Relaxed structures from a DFT study of SiH(NMe2)3 adsorbed on W(110), with half a layer of O in threefold hollows (2×1)

They can include metastable forms and reference structures, such as a clean host or a free molecule. Learned potentials proposed many of the starting structures, and made any amorphous part.

A slab (C6H19N3O8SiW64), relaxed in vdW-DF2 with the first 32 atoms held:
101
Lattice="11.2424 0 0 -3.7475 10.5994 0 0 0 29.7714" pbc="T T F"
W 0.937 1.325 5.133
W 3.747 1.325 5.133
W 6.558 1.325 5.133
W 9.369 1.325 5.133
W 0 3.975 5.133
W 2.811 3.975 5.133
W 5.622 3.975 5.133
W 8.431 3.975 5.133
W -0.937 6.625 5.133
W 1.873 6.625 5.133
W 4.684 6.625 5.133
W 7.495 6.625 5.133
W -1.874 9.274 5.133
W 0.937 9.274 5.133
W 3.747 9.274 5.133
W 6.558 9.274 5.133
W 0 0 7.428
W 2.811 0 7.428
W 5.622 0 7.428
W 8.431 0 7.428
W -0.937 2.65 7.428
W 1.873 2.65 7.428
W 4.684 2.65 7.428
W 7.495 2.65 7.428
W -1.874 5.299 7.428
W 0.937 5.299 7.428
W 3.747 5.299 7.428
W 6.558 5.299 7.428
W -2.811 7.95 7.428
W 0 7.95 7.428
W 2.811 7.95 7.428
W 5.622 7.95 7.428
W 0.929 1.337 9.746
W 3.726 1.337 9.707
W 6.549 1.333 9.748
W 9.345 1.34 9.695
W 2.796 3.988 9.72
W 8.411 3.994 9.713
W 1.856 6.636 9.7
W 7.467 6.639 9.722
W 0.926 9.286 9.716
W 3.745 9.276 9.749
W 6.545 9.289 9.722
W -0.006 3.983 9.752
W 5.616 3.986 9.757
W -0.948 6.644 9.753
W 4.679 6.623 9.755
W -1.872 9.281 9.754
W 11.121 0.159 11.944
W 5.495 0.094 11.972
W 1.896 2.606 12.028
W 7.52 2.623 12.005
W 4.56 2.719 11.962
W 10.199 2.732 11.976
W 0.98 5.265 12.022
W 3.614 5.429 11.959
W 9.239 5.415 11.961
W 0.026 7.921 12.021
W 2.729 8.028 11.973
W 8.324 7.996 12.008
W -0.913 10.553 12.025
W 4.699 10.577 12.005
W 6.579 5.272 12.076
W 5.639 7.909 12.063
O 1.402 0.91 13.197
O 7.012 0.934 13.176
O 6.036 3.529 13.171
O 0.43 3.568 13.191
O -0.478 6.2 13.182
O -1.407 8.859 13.207
O 4.184 8.906 13.19
H 7.019 8.373 13.322
O 5.18 6.146 13.545
H 5.703 8.705 15.007
H 3.858 2.47 15.186
H 7.265 3.231 15.179
H 2.216 4.236 15.173
Si 5.403 5.739 15.231
N 7.128 5.352 15.327
H -2.218 6.292 15.438
H 7.677 7.423 15.408
H 8.786 4.06 15.49
H 2.669 5.906 15.557
C 7.718 4.052 15.726
N 4.274 4.501 15.652
H 5.498 2.76 15.761
C 2.844 4.862 15.815
C 8.006 6.463 15.798
C 4.466 3.061 15.886
C 5.297 8.531 15.995
H 4.389 9.138 16.091
N 4.998 7.105 16.216
H 6.028 8.889 16.734
H 7.614 3.864 16.804
H 4.145 2.796 16.903
H 2.521 4.705 16.854
H 8.032 6.525 16.896
C 4.631 6.88 17.632
H 4.472 5.823 17.836
H 3.711 7.423 17.881
H 5.424 7.242 18.301
